DFT results

Ag2GeSSe2 (Cmc21), (001) in-plane biaxial strain of -1.2%
functional: r2SCAN
energy relative to the unstrained cell: 1.783 meV/atom
mean in-plane stress, positive in tension: -0.933 GPa

ScO2 (C2/m), (001) in-plane biaxial strain of -1.2%
functional: r2SCAN
energy relative to the unstrained cell: 3.104 meV/atom
mean in-plane stress, positive in tension: -4.018 GPa